Simulation summary

formula	case	theory	remark	result
O interstitial near the amorphous Al2O3/monolayer MoS2 interface	site 2.1 Å deep on the a-Al2O3 side of interface 1, coordination 1 Al + 1 O for q = +2, 2 Al + 1 H for q = -2	HSE06+D3(BJ)	one site in one model; the defect moves or rebonds away from this site; this method missed its lab check	defect level (0/-2) above the valence band edge of monolayer MoS2 1.15 eV; depth of the (0/-2) trap level below the conduction band edge of monolayer MoS2 0.97 eV; 0/-2 CTL referenced to the VBM of amorphous Al2O3 1.79 eV; trap level (0/-2) below EC of a-Al2O3 3.65 eV
Mo vacancy (V_Mo) close to the interface between amorphous SiO2 and the underlying monolayer MoS2	monolayer MoS2 side of interface 1, 3.1 Å in, site with 6 S neighbours	HSE06+D3(BJ)	one site in one model; one charge is only metastable; includes a wider rearrangement of the stack; the carrier is trapped on other atoms nearby; not converged with the cell's size; a broken-symmetry spin state; this method missed its lab check	defect level (-2/-3) above the valence band edge of monolayer MoS2 2.45 eV; depth of the (-2/-3) trap level below the conduction band edge of monolayer MoS2 -0.33 eV; -2/-3 CTL referenced to the VBM of amorphous SiO2 5.14 eV; trap level (-2/-3) below EC of a-SiO2 2.33 eV
Mo vacancy (V_Mo) close to the interface between amorphous HfO2 and the underlying monolayer MoS2	monolayer MoS2 side of interface 2, 3.1 Å in, site with 6 S neighbours	HSE06+D3(BJ)	one site in one model; a metastable level; the carrier is trapped on other atoms nearby; this method missed its lab check	defect level (0/-1) above the valence band edge of monolayer MoS2 0.90 eV; depth of the (0/-1) trap level below the conduction band edge of monolayer MoS2 1.22 eV; 0/-1 CTL referenced to the VBM of amorphous HfO2 1.82 eV; trap level (0/-1) below EC of a-HfO2 3.74 eV